Calculated properties

Task: estimate the GGA-PBEsol result for Nb3W3C5 in Cm, no. 8.
Answer: density of states within about 0.4 eV of the Fermi level 0.419 states/eV per atom

Q: What does AM05 give for neutral Va(Cd) (next to 4 S) in Cd4S3Se in Pmm2, no. 25 (32-atom host supercell) (remark: doubtful)?
A: The net spin moment of the cell is 0.335 μB and the largest spin moment on one atom is 0.040 μB.

Q: What does GGA-PBEsol give for Fe5Co2MnPtNi in Pm, no. 6?
A: The volume is 11.5 Å³ per atom.

Task: estimate the GGA-PBE result for a neutral N-on-C antisite in Ti2CN in R-3m (28-atom cell).
Answer: density of states within about 0.4 eV of the Fermi level 0.337 states/eV per atom

Q: What does r²SCAN give for a neutral S vacancy (site 2 of 3) in NbWS3Se in P3m1 (24-atom cell, from the pure elements) (remark: doubtful: it includes the strain energy of another functional's geometry)?
A: The formation energy is 3.50 eV.

Task: estimate the GGA-PBEsol result for Co2NiAgAl4 in Pmmm, no. 47.
Answer: lattice constant a 2.877 Å, lattice constant b 5.784 Å and lattice constant c 6.021 Å

Task: estimate the HSE06@PBE result for the (010) surface of In2GaP2As in Imm2 (6.1 Å film).
Answer: electron affinity 4.26 eV

Q: What does LDA give for D022 titanium trialuminide(100) (9.6 Å thick layer)?
A: The density of states within about 0.2 eV of the Fermi level is 0.726 states/eV per atom.

Task: estimate the GGA-PBE result for a neutral O vacancy in rhombohedral KNbO3 in R3m (35-atom cell).
Answer: largest shift of a host atom 0.376 Å

Task: estimate the GGA-PBE result for the (110) surface of Na2PS3 in C2/m (5.6 Å film).
Answer: calculated band gap 2.96 eV

Q: What does GLLB-SC give for MoSeTe in P63mc, no. 186?
A: The calculated smallest direct gap is 1.549 eV.

Q: What does GGA-PBEsol give for N substituting for O (next to 2 Ti) in tetragonal PbTiO3 in P4mm (1 in 18) (remark: doubtful: the moment doesn't fit the electron count, so bands are partly filled on this k-mesh)?
A: The net spin moment of the cell is 0.577 μB and the largest spin moment on one atom is 0.118 μB.

Q: What does MACE-MPA-0 (machine-learned potential) give for WIrO4(010) in Cmmm, no. 65 (10.1 Å thick layer)?
A: The surface energy is 0.83 J/m².

Task: estimate the SCAN result for As(Ge) in Si2GeSn in P-4m2, no. 115 (1 out of 8).
Answer: calculated gap between filled and empty levels 0.000 eV

Task: estimate the GGA-PBEsol result for Ge4SSeTe2(010) in Cm, no. 8 (10.0 Å thick layer).
Answer: mean distance to the nearest neighbour 2.553 Å, distance between the film's outermost nuclei 8.271 Å and shortest distance between two atoms 2.268 Å

Task: estimate the GGA-PBE result for Ga3PAsSb(100) in Imm2, no. 44 (8.2 Å thick layer).
Answer: calculated smallest direct gap 0.627 eV